formula; space group; system; functional; computed minimum direct band gap [eV]
zinc-blende calcium telluride; -; -; GW (G0W0 from PBE); 4.445
TiSiO4 (titanium orthosilicate); #3; -; GGA-PBE; 3.855
SnSSe; #156; -; DFT-LDA; 0.608
Hf2Zr3O10; #166; (11-20) biaxial strain, ε∥ = +3%, ε⊥ = 0; WC; 3.298
ZrSiC2; #160; -; PBE0; 2.398
InGaAlAs3; #44; -; HSE06@PBE; 1.209
Hf3SiO8; #12; -; PBE0@PBE; 5.380
Ba3SrTa2O9; #164; (11-20) biaxial strain, ε∥ = +1.6%, ε⊥ = 0; HSEsol; 5.002
In4SiO8; #12; at a pressure of 1.5 GPa; GGA-PBEsol; 1.487
Cu2ScGaO4; P-3m1; -; GW (G0W0 from PBE); 2.892
BaCaTi2O6; #123; +1.8% shear deformation between [110] and [001]; RPBE; 2.132
ZrSiO4 (zirconium orthosilicate); #125; +4.5% shear deformation between [100] and [001]; GW (G0W0 from PBE); 5.152